Computed values

ScMn3O6 (Ia-3); r²SCAN, with HSE06's ε∞; highest optical phonon frequency for q → 0 including the nonanalytic term: 737 cm^-1